Simulation summary

1. caesium hexachloroplumbate(IV) (Cs2PbCl6) in Fm-3m, #225, electrons in the conduction band: HSE06 with spin–orbit coupling Seebeck coefficient at 600 K (doping 1e+18 per cm³) -490 μV/K, Seebeck coefficient at 600 K (doping 1e+19 per cm³) -295 μV/K, Seebeck coefficient at 600 K (doping 1e+20 per cm³) -123 μV/K
2. silicon(IV) selenide (SiSe2) in I4/mcm, #140, electrons in the conduction band: r²SCAN with spin–orbit coupling Seebeck coefficient at 300 K (doping 1e+18 per cm³) -424 μV/K, Seebeck coefficient at 300 K (doping 1e+19 per cm³) -231 μV/K, Seebeck coefficient at 300 K (doping 1e+20 per cm³) -79 μV/K, Seebeck coefficient at 300 K (doping 1e+21 per cm³) -60 μV/K